First-principles data

Compound	Space group	Functional	Result
BaAg3Sb2	P-3m1	r2SCAN+rVV10	ε2 at 3 eV excluding the intraband (Drude) term 12; ε2 at 5 eV excluding the intraband (Drude) term 6.6
tetragonal AlHf₂Mn	P4/mmm	DFT-r2SCAN	unscreened free-carrier plasma energy ħω_p 2.66 eV; lowest plasmon energy 16.54 eV; opaque-surface solar absorptance α_sol 46 %; daylight transmittance of a 10 nm film 14 %; hyperbolic spectral bandwidth Δ(ħω) 0.00 eV; average interband dielectric loss factor ε″ over the 800–2500 nm band 19
monoclinic AlCs₃Te₃	P2₁/c	DFT-HSE06	computed smallest direct gap 3.14 eV; computed band gap including spin-orbit coupling 2.94 eV; computed minimum vertical band gap in the presence of SOC 2.99 eV
cubic As₁₂CaIr₄	Im3̄	DFT-r2SCAN	mean atoms-in-molecules (AIM) charge on Ca 1.44 e; mean atoms-in-molecules (AIM) charge on Ir -0.31 e; mean atoms-in-molecules (AIM) charge on As -0.02 e